Pb3SSeTe (C2/m), P_S, 1 of 6 replaced by optPBE-vdW (remark: doubtful: it includes the strain energy of another functional's geometry) → substitutional energy 1.99 eV
Ag2GeSTe2 (Cm), Mg substituting for Ag, 1 in 12 by MACE-MPA-0 (machine-learned potential) → substitutional energy -1.65 eV